Within HSE06 on r2SCAN geometries, an O atom (bonded to 1 In and 2 Ga; 3.13 Å from the defect) at an O vacancy (charge +2; the missing O was bonded to 1 Ga and 2 Zn; nearest metals Zn at 2.3 Å, Ga at 2.3 Å, Ga at 3.0 Å, Zn at 3.2 Å and Ga at 3.8 Å) in amorphous InGaZnO4 of low density (5.53 g/cm³) (remark: such values missed their lab check; a learned potential made the glass; includes a lasting rearrangement of the glass) is found to have a quadrupole coupling C_Q of ¹⁷O of 5.24 MHz.